Computed values

| Crystal | Space group | Functional | Remark | Enthalpy of mixing ΔH_mix from the P3̄m1 end members K₃NaSe₂O₈ and K₃NaTe₂O₈ [meV/atom] |
|---|---|---|---|---|
| trigonal NaK₃TeSeO₈ | #156 | HSE03 | doubtful: it includes the strain energy of another functional's geometry | 5.375 |